La on F-terminated diamond(001) by r2SCAN with HSE06 band edges (remark: this method failed its lab check) -> Φ_Bn 0.36 eV, Φ_Bp 4.94 eV